First-principles data

## Zn6Te2S3Se [Pmm2]
PET-OMAD-S (machine-learned potential) results
ΔE_f: -0.62 eV per atom

## Zr2GeSiO8 [I-4], Y substituting for Zr (site 1 of 2), 1 in 4
GGA-PBE results
net spin magnetization integrated over the cell: 0.999 μB
largest local magnetic moment (spin contribution): 0.074 μB

## AgZn2 intermetallic [P6_3/mmc], Ga_{Zn} defect (6-fold site), 12.5% Ga doping
r²SCAN results
remark: doubtful: the k-mesh, or the interpolation on it, may be too coarse
density of states within about 0.4 eV of the Fermi energy: 0.178 states/eV per atom

## ScAuGe [P63mc], (10-10) surface, 11.2 Å film
GGA-PBEsol results
calculated E_gap: 0.00 eV

## MnFeNi2 intermetallic [I-4m2]
MEAM (force field) results
remark: not the ground state
bulk modulus B_0: 167 GPa

## Al2GaPAs2 [P1]
GGA-PBE results
average volume per atom: 22.8 Å3/atom

## BaSr2ZrTi2O9 [P-3m1]
MACE-MPA-0+D3(BJ) (machine-learned potential) results
C44: 102.6 GPa
frequency of the highest optical mode at Γ in the computed cell: 818.2 cm⁻¹
Hill-averaged Poisson ratio: 0.255
longitudinal sound speed in the polycrystalline material: 7.441 km s⁻¹
S-wave velocity of the polycrystalline material: 4.268 km s⁻¹
Θ_D (elastic): 599.2 K

## r-boron nitride [R3m], freestanding sheet, 3L
vdW-DF2 results
remark: doubtful
conduction band minimum below the vacuum level: 1.55 eV
expt.: BN (cubic, F-43m): electron affinity -0.3 eV

## CaBiS2F [P4/nmm], sheet, 1 layer
r2SCAN+D3(BJ)-ATM results
direction-averaged hole mass m_h (harmonic mean): 0.089 m₀

## Pd3In intermetallic, (100) slab, thickness ≈ 8 Å, indexed as {110} in the underlying tetragonal cell
GGA-PBE results
calculated E_gap: 0.00 eV

## HfZrSe4 [I-4m2], neutral Zr vacancy, 30-atom cell
HSE results
remark: doubtful: the moment doesn't fit the electron count, so bands are partly filled on this k-mesh
calculated largest gap near E_F: 0.382 eV
calculated HOMO-LUMO gap: 0.000 eV
net spin magnetization integrated over the cell: 2.25 μB
largest local magnetic moment (spin contribution): 0.264 μB

## Li2Bi2Se3S [Imm2], (100) surface, 8.4 Å film
RPBE results
remark: doubtful: it includes the strain energy of another functional's geometry
specific surface energy: 0.21 J m⁻²